Computed values

gas-phase reaction BH2(NEtMe) → BH2 + NEtMe by ωB97M-V//PBE0-D3(BJ) (remark: not checked against measurements) => BDE at 298 K 555.4 kJ/mol, Gibbs free energy change of the reaction at 298 K and 1 bar 503 kJ/mol, Gibbs free energy change of the reaction at 500 K and 1 bar 467 kJ/mol, Gibbs free energy change of the reaction at 700 K and 1 bar 431 kJ/mol
gas-phase reaction LuMe3 → LuMe2 + Me by CCSD(T)//PBE0-D3(BJ) (remark: not checked against measurements) => BDE at 298 K 275.5 kJ/mol
gas-phase reaction Zr(iBu)(OMe)3 → Zr(OMe)3 + iBu by r2SCAN-D4//PBE0-D3(BJ) (remark: not checked against measurements) => BDE at 298 K 257.6 kJ/mol
the gas-phase reaction GeH2Et2 → GeH2Et + Et by PBE0-D3(BJ) => BDE at 298 K 302.7 kJ/mol, ΔS_rxn at 298 K and 1 bar 197 J/(mol K)
gas-phase reaction B(CF3)3 → B(CF3)2 + CF3 by ωB97M-V//PBE0-D3(BJ) (remark: not checked against measurements) => BDE at 298 K 431.7 kJ/mol, Gibbs free energy change of the reaction at 298 K and 1 bar 373 kJ/mol, Gibbs free energy change of the reaction at 500 K and 1 bar 332 kJ/mol, Gibbs free energy change of the reaction at 700 K and 1 bar 292 kJ/mol
gas-phase reaction SeMe(OMe) → SeMe + OMe by ωB97M-V//PBE0-D3(BJ) (remark: not checked against measurements) => BDE at 298 K 213.0 kJ/mol, Gibbs free energy change of the reaction at 298 K and 1 bar 168 kJ/mol, Gibbs free energy change of the reaction at 500 K and 1 bar 137 kJ/mol, Gibbs free energy change of the reaction at 700 K and 1 bar 106 kJ/mol
gas-phase reaction Ta(NtBu)H3 → Ta(NtBu)H2 + H by PBE0-D3(BJ) (remark: not checked against measurements) => BDE at 298 K 324.0 kJ/mol, ΔS_rxn at 298 K and 1 bar 126 J/(mol K)
gas-phase reaction Se(vinyl)2 → Se(vinyl) + vinyl by CCSD(T)//PBE0-D3(BJ) (remark: not checked against measurements) => BDE at 298 K 301.1 kJ/mol
gas-phase reaction Co(SiH3)(CO)4 → Co(CO)4 + SiH3 by ωB97M-V//PBE0-D3(BJ) (remark: not checked against measurements) => BDE at 298 K 228.6 kJ/mol, Gibbs free energy change of the reaction at 298 K and 1 bar 175 kJ/mol, Gibbs free energy change of the reaction at 500 K and 1 bar 138 kJ/mol, Gibbs free energy change of the reaction at 700 K and 1 bar 102 kJ/mol
gas-phase reaction MoCl3(NMe2)2 → MoCl3(NMe2) + NMe2 by r2SCAN-D4//PBE0-D3(BJ) (remark: not checked against measurements) => BDE at 298 K 191.5 kJ/mol
the gas-phase reaction Ga(acac)3 → Ga(acac)2 + acac, acac: acetylacetonato by r2SCAN-D4//PBE0-D3(BJ) (remark: not checked against measurements; the program warned about an electronic state) => BDE at 298 K 370.9 kJ/mol
gas-phase reaction InEtCl2 → InEtCl + Cl by CCSD(T)//PBE0-D3(BJ) (remark: not checked against measurements) => BDE at 298 K 373.9 kJ/mol
gas-phase reaction SiH3(NSi2H6) → SiH2(NSi2H6) + H, NSi2H6: disilylamido by ωB97M(2)//PBE0-D3(BJ) => BDE at 298 K 384.3 kJ/mol
the gas-phase reaction W(O)Me4 → W(O)Me3 + Me by ωB97M(2)//PBE0-D3(BJ) => BDE at 298 K 196.8 kJ/mol
gas-phase reaction Ni(MeCp)(allyl) → Ni(MeCp) + allyl by PBE0-D3(BJ) (remark: not checked against measurements) => BDE at 298 K 295.3 kJ/mol, ΔS_rxn at 298 K and 1 bar 196 J/(mol K)
gas-phase reaction GeMe3(NMe2) → GeMe2(NMe2) + Me by ωB97M(2)//PBE0-D3(BJ) => BDE at 298 K 329.1 kJ/mol
the gas-phase reaction Pt(dmae)2 → Pt(dmae) + dmae, dmae: 2-dimethylaminoethoxo by ωB97M(2)//PBE0-D3(BJ) (remark: not checked against measurements; far from the other functionals) => BDE at 298 K 548.5 kJ/mol
the gas-phase reaction Si(OSiMe3)4 → Si(OSiMe3)3 + OSiMe3 by r2SCAN-D4//PBE0-D3(BJ) (remark: not checked against measurements) => BDE at 298 K 573.6 kJ/mol
gas-phase reaction Ru(EtCp)Et(CO)2 → Ru(EtCp)Et(CO) + CO by CCSD(T)//PBE0-D3(BJ) => BDE at 298 K 139.2 kJ/mol
gas-phase reaction AuMe3(CNMe) → AuMe3 + CNMe, CNMe: methyl isocyanide by CCSD(T)//PBE0-D3(BJ) => BDE at 298 K 133.3 kJ/mol
gas-phase reaction Ti(NMe2)(OiPr)3 → Ti(NMe2)(OiPr)2 + OiPr by ωB97M(2)//PBE0-D3(BJ) (remark: not checked against measurements) => BDE at 298 K 419.2 kJ/mol
gas-phase reaction IrCp(C2H4)2 → IrCp(C2H4) + C2H4 by ωB97M(2)//PBE0-D3(BJ) (remark: not checked against measurements) => BDE at 298 K 217.7 kJ/mol
gas-phase reaction NbCl4 → NbCl3 + Cl by r2SCAN-D4//PBE0-D3(BJ) (remark: not checked against measurements) => BDE at 298 K 414.7 kJ/mol
gas-phase reaction TiCl3(OiPr) → TiCl2(OiPr) + Cl by ωB97M(2)//PBE0-D3(BJ) => BDE at 298 K 394.5 kJ/mol